Calculated properties

## Zn$_{2}$PCl [P3m1, no. 156], -3.6% biaxial strain in the (0001) plane
PBE+D3(BJ) results
lattice constant a: 3.818 Å
lattice constant c: 6.639 Å
density: 3.907 g/cm³
mean distance to the nearest neighbour: 2.303 Å
shortest distance from Cl to its first shell of neighbours: 2.508 Å
longest distance from Cl to its first shell of neighbours: 2.508 Å

## Ba$_{2}$TiPbO$_{6}$ [Amm2, no. 38]
DFT (r2SCAN) results
lattice constant a: 8.176 Å
lattice constant b: 5.951 Å
lattice constant c: 6.009 Å
density: 7.109 g/cm³
mean distance to the nearest neighbour: 2.136 Å
shortest distance from Ti to its first shell of neighbours: 1.841 Å